DFT results

[r2SCAN on r2SCAN+rVV10 geometries] bare Al(111) surface, surface Al atom (bonded to 7 Al, and to Si of the adsorbate; 0.3 Å above the adsorbate-free surface's top heavy atom) beside the adsorbed product of the step SiHMe3 → SiMe3* + H*, surface coverage 0.91 nm⁻² (remark: the product may have lower forms): Bader charge of Al (ground state) = 0.82 e, Bader charge of Al (with the core hole, counting its charge) = -0.78 e
[r2SCAN on r2SCAN+rVV10 geometries] Ru(0001) with 1 ML of H in fcc sites, Al atom (in a molecule with no bond to the surface; bonded to 3 C) of intact adsorbed AlEt3, surface coverage 0.99 nm⁻²: Bader charge of Al (ground state) = 2.21 e
[r2SCAN on r2SCAN+rVV10 geometries] hydroxylated monoclinic HfO2(-111) surface (2.3 terminal OH/nm², 2.3 bridging OH/nm²), Al atom (bonded to C and 2 Cl, and to 2 O of the surface) of intact adsorbed AlMeCl2, surface coverage 0.76 nm⁻² (remark: a bond of the surface opens): Bader charge of Al (ground state) = 2.41 e, Bader charge of Al (with the core hole, counting its charge) = 2.58 e, adsorbate's gain of Bader electrons with the core hole (which overstates the charge transfer) = 0.30